Simulation summary

We ran HSE on NaBrF2 in R-3m, no. 166 (external pressure of 5 GPa) and found that its volume change is -12.70 %.
We ran GGA-PBEsol on FeTl2Se2 in Ibam, no. 72 (remark: not the ground state; doubtful: it relaxed to a cell whose proportions differ from the given one's by over 8%) and found that its maximum local spin moment is 2.863 Bohr magnetons.